With r2SCAN+rVV10, we obtain for Nb2VSe2S4 (space group P3m1) a calculated density of 4.68 g/cm^3.
Calculations on Sr4Cu3In (space group Pmm2) with r2SCAN meta-GGA yield an avg. Bader vol. (Sr) of 24.2 Å^3, an avg. Bader vol. (Cu) of 34.3 Å^3 and an avg. Bader vol. (In) of 43.4 Å^3.
Calculations on CsK2In3Cl6 (space group C2/m) with r2SCAN+rVV10 shifted to the HSE06 gap yield a refractive index at 589 nm for light polarized at 34° to a of 1.93, a n(589 nm) at 30° from c of 1.94 and a refractive index along the b axis at 589 nm of 1.95.
Calculations on AgMg2InS4 (space group I-42m) with GW (G0W0@r2SCAN) yield a calculated direct gap E_g^dir of 3.26 eV, a spectral weight of the quasiparticle peak at the VBM of 0.77, a quasiparticle residue at the bottom of the conduction band of 0.81, a calculated band gap including spin-orbit coupling of 3.24 eV and a calculated smallest direct gap including spin–orbit coupling (SOC) of 3.24 eV.
With r2SCAN meta-GGA, we obtain for BaMo6Se8 (space group R-3) a ħω_p (intraband, unscreened) of 1.04 eV, a lowest plasmon excitation energy of 22.43 eV, a solar absorptance of an opaque sample of 65 %, a visible light transmission (VLT) through a 10 nm film of 40 %, a spectral extent of optical hyperbolicity of 0.00 eV and a mean interband ε″ (800–2500 nm) of 4.6.
With r2SCAN meta-GGA, we obtain for PdCu4Zn5 (space group P4/mmm) an enthalpy of formation of -0.20 eV/atom.
Calculations on Ce2VO2Se2 (space group C2/m) with r2SCAN shifted to the HSE06 gap yield a refractive index n (λ → ∞) of 2.51, a high-frequency dielectric constant ε_∞ of 6.32, a refractive index at a wavelength of 589 nm of 2.92, a long-wavelength Δn of 0.057, a birefringence Δn at 589 nm of 0.283 and an E_onset (direct absorption, α = 1/μm) of 2.13 eV.
With r2SCAN meta-GGA, we obtain for Sr5Al2Bi (space group I4/mcm) an average net Bader charge per Sr atom of 1.22 e, an average net Bader charge per Al atom of -1.87 e and an average net Bader charge per Bi atom of -2.24 e.